{"compound": "TiAl", "space_group": "P-6m2", "system": "-1.6% biaxial strain in the (11-20) plane", "method": "DFT-PBE", "volume [Å³ per atom]": 17}
{"compound": "Al2CNTi4", "space_group": "P-3m1, trigonal", "method": "DFT-PBE", "volume [Å³ per atom]": 14}
{"compound": "HfSi4TaTi2", "space_group": "Pmm2, orthorhombic", "system": "at 6 GPa", "method": "vdW-DF-cx", "calculated band gap [eV]": 0.0}
{"compound": "strontiofluorite (strontium difluoride)", "method": "DFT-PBEsol", "static dielectric constant": 7, "expt.": "static permittivity 6.2 (fluorite, 298 K)"}